Computed values

crystal  case  theory  integrated spin magnetization in the atom's Voronoi volume [electrons]
monoclinic hafnium oxide  Al-on-Hf substitution paired with a Cu interstitial, charge +1, spin 1/2, about C1 symmetry, nucleus: Cu with 5 O at 1.90 to 2.30 Å, 1 Al at 2.49 Å and 1 Hf at 2.69 Å, part of the defect and with the most spin  DD-PBE0 on HSE06 geometries  0.653
4H-silicon carbide  Mg-on-Si substitution paired with an O-on-C substitution, 4H polytype, charge +1, spin 1/2, on the hexagonal site of C and the quasi-cubic site of Si, about C1 symmetry, nucleus: Si with 4 C at 1.85 to 1.89 Å, 1.85 Å from the atom with the most spin, the lower in isotropic coupling's size of 2 such  PBEsol on HSE06 geometries  0.005